According to rev-vdW-DF2, the reaction Ru(CH3)Cp(CO)2* → Ru(CH2)Cp(CO)2* + H* on Ru(0001) precovered with 10.1 O per nm² (slab cell with a surface area of 1.59 nm²) (remark: this method missed its lab check on clean surfaces' barriers; the clean surface was searched harder than the layer; it binds differently on the clean surface) has an energy of the transition state less that on the clean surface, both relative to the gas of 2.79 eV. According to DFT (r2SCAN), a Zn atom (with a share of the trapped electrons; neighbours O at 1.94, 2.02 and 2.04 Å; nearest metal Zn at 2.69 Å; 1.44 Å from the defect) at an O vacancy with one H 3.0 Å away (charge -1; as H on metal; the missing O was bonded to 1 In and 3 Zn; the metals nearest to the vacant site are Zn at 1.4 Å, Zn at 1.5 Å, In at 2.1 Å, Zn at 2.5 Å and Zn at 3.2 Å) in amorphous In-Zn-O with In:Zn = 1:3 (remark: such values missed their lab check; a learned potential made the glass; it may ionize in a larger cell; metals trap two of the electrons, and in HSE06 such forms are almost never as stable as charge +1) has a quadrupole coupling C_Q of ⁶⁷Zn of -11.6 MHz and a field-gradient asymmetry η of 0.21. According to DFT (r2SCAN), Cl diffusion along the Σ17 (410)[001] symmetric tilt grain boundary in fcc Cu (remark: this method missed its lab check) has an activation energy including any defect formation (along [1-40]) of 1.81 eV. At the r²SCAN+rVV10 level, the MgO(111) surface after fluorination (13.1 F in bridging sites per nm²) and adsorption of 6.6 HF per nm² (0.92 nm² slab cell) (remark: a rebuilt layer, which a real surface needn't reach) shows a mean Bader charge before the modification (surface Mg bonded to 1 F of the added atoms) of 1.75 e, a mean Bader charge after the modification (surface Mg bonded to 1 F of the added atoms) of 1.75 e, a mean length of the intact back bonds to F, O before the modification (surface Mg bonded to 1 F of the added atoms) of 2.078 Å and a mean length of the intact back bonds to F, O after the modification (surface Mg bonded to 1 F of the added atoms) of 2.067 Å. According to harmonic transition-state theory on r²SCAN+rVV10//rev-vdW-DF2, cleavage of MoO2Br2* into MoO2Br* + Br* on a Mo3Si(110) slab terminated by Si and pre-covered by 3.7 N(CH3)2 per nm² (slab cell with a surface area of 1.35 nm²) (remark: the same calculation in rev-vdW-DF2 missed its lab check on clean surfaces' barriers; the layer rearranges into a higher form than its reference, and a lower one may exist; the barrier may be too high, as the path starts above the reactants' lowest state; the search may have missed a lower arrangement of the layer; may be too fast, as any rise to the separated fragments isn't counted) has a log10 of the forward rate constant in s⁻¹ (200 °C) of 2.4, a log10 of the forward rate constant in s⁻¹ (300 °C) of 4.2 and a log10 of the forward rate constant in s⁻¹ (400 °C) of 5.4. At the LAK on r²SCAN geometries level, an H atom (neighbours Zn at 1.79 Å (which has 3 O), In at 1.90 Å (5 O); nearest O at 2.48 and 2.63 Å) at an O vacancy holding one H (charge -1; as H on metal; the missing O was bonded to 1 In, 1 Ga and 1 Zn; nearest metals Ga at 1.5 Å, In at 1.8 Å, Zn at 2.3 Å, In at 3.4 Å and Ga at 3.6 Å) in amorphous In-Ga-Zn oxide (In:Ga:Zn = 1:4:1) (remark: such values missed their lab check, which had only other elements; a learned potential made the glass; metals trap two of the electrons, and in HSE06 such forms are almost never as stable as charge +1) shows a quadrupole coupling C_Q of ²H of 0.038 MHz and a field-gradient asymmetry η of 0.83. According to HSE06 on r²SCAN geometries, an extra Rh atom in amorphous sp²-bonded BN (energetically preferred site of each cell, arithmetic mean over cells) (remark: not checked against measurements; the glass is a bond-switching model; the guest binds to a flaw of the glass in some cells) has a transition level above valence band (+2/+1) of 0.17 eV, a transition level above valence band (+1/0) of 1.34 eV and a transition level above valence band (0/-1) of 2.26 eV. At the hybrid DFT (HSE06) level, the Zr–Ca complex (Zr_Y–Ca_Y) in bixbyite Y2O3 (ground-state structure at each charge state q) (remark: not checked against measurements) shows a relaxation volume (charge +1, Fermi level at the valence band top) of -3.8 Å³ and a relaxation volume (charge +1, Fermi level at the conduction band bottom) of 0.8 Å³. At the rev-vdW-DF2 level, 5L MoS2 with AbA/BaB/CbC/BcB/CbC stacking (stacking listed bottom to top, anions in uppercase) (remark: not checked against measurements; this method probably binds layers somewhat too strongly) shows an interlayer binding energy (per interface) of 22.74 meV/Å². According to rev-vdW-DF2//r²SCAN+rVV10, the etch step PF3(g) → F (on 1 Ga) + PF2 (on 1 P) (PF3 breaking its P-F bond) on bare GaP(110) (1.25 nm² cell) (remark: not checked against measurements) has an activation barrier (from the adsorbed state) of 0.47 eV, a transition-state energy (relative to the separated reactants) of 0.12 eV, a reverse barrier of 0.41 eV and an overall barrier (largest rise from any state to a later one) of 0.47 eV. According to HSE06 ΔSCF on r²SCAN+rVV10 geometries, an Al atom (in C2H6Al; bonded to 2 C, and to 2 Si of the surface) of reacted AlMe3 (split into C2H6Al (on Si) and CH3 (on Si)) on Si(111)-2×2 with adatoms plus rest atoms, clean (areal coverage of 0.65 per square nanometer) (remark: its lab check passed, but had no case like this; the real surface's full reconstruction is left out; its calibration, in a metal, may not carry over; other products may be lower) has a core-level Al 2p3/2 binding energy (from the vacuum level of the adsorbate-free surface, calibrated to one measured line) of 76.80 eV. At the DFT (r2SCAN) level, an O vacancy near the interface of SiO2 on relaxed Si0.25Ge0.75(001) (1.4 Å into the amorphous SiO2 from interface 1, total charge 0, reaction: Si-Si + H2 → Si-H + H-Si) (remark: one path at one site in one model; the products have a lower arrangement; not checked against measurements) shows a reverse barrier of 1.80 eV. At the rev-vdW-DF2 on r²SCAN+rVV10 geometries level, the reaction Al-O + HCl → Al-Cl + H-O of one molecule with one Al-O bond in amorphous-phase Al3O3N (single site chosen for a low-energy product: bond length 1.7 Å, Al under attack with 4 O neighbors, departing O with 2 Al neighbors and a bond angle of 166°) (remark: the same calculation in r2SCAN+rVV10 missed its lab check on reaction energies; a learned potential made the glass; other bonds change too; the search is unsure in glasses with a metal; the molecule falls apart with no barrier; the attacked bond doesn't fully break) shows a reaction energy (from the free gas and the empty glass, negative if favourable) of 0.39 eV. According to DFT (r2SCAN), an In atom (bonded to 5 O; 2.72 Å from the defect) at interstitial H (charge -1; as a hydroxyl; nearest metals In at 2.6 Å, In at 2.7 Å, Ga at 2.7 Å, In at 2.8 Å and In at 3.0 Å) in amorphous InGaZnO_x (In/Ga/Zn molar ratio 2/1/2) (remark: not checked against measurements; a learned potential made the glass; it may ionize in a larger cell; metals trap two of the electrons, and in HSE06 such forms are almost never as stable as charge +1; includes a lasting rearrangement of the glass; without the cell's charged background, about 0.2 eV higher per unit of positive charge; with the core hole its sign may differ) has an initial-state In 1s binding-energy shift (relative to its element's mean in the defect-free film) of 0.44 eV and an initial-state In 1s binding-energy shift (relative to the same atom without the defect) of 0.01 eV. At the hybrid DFT (HSE06) level, the C–Al complex (C_Ge–Al_Ge) in Ge (ground-state structure at each charge state q) shows a change in formation energy at a hydrostatic volume change of -1.5% (charge -1, Fermi level at the valence band top) of -188 meV, a change in formation energy at a hydrostatic volume change of +1.5% (charge -1, Fermi level at the valence band top) of 179 meV, a change in formation energy at -2% biaxial strain in the (001) plane in the most favourable orientation (charge -1, Fermi level at the valence band top) of -439 meV, a change in formation energy at +2% biaxial strain in the (001) plane in the most favourable orientation (charge -1, Fermi level at the valence band top) of 123 meV, a change in formation energy at -1% strain under uniaxial stress along [110] in the most favourable orientation (charge -1, Fermi level at the valence band top) of -149 meV and a change in formation energy at +1% strain under uniaxial stress along [110] in the most favourable orientation (charge -1, Fermi level at the valence band top) of 32 meV. At the HISS level, interstitial H in amorphous In-Sn oxide (In:Sn = 5:1) (remark: a learned potential made the glass; the activation energy is too high, to judge by measurements on In-Ga-Zn oxides) shows a standard deviation over samples of the long-range migration barrier from the deepest site (charge +1) of 0.10 eV.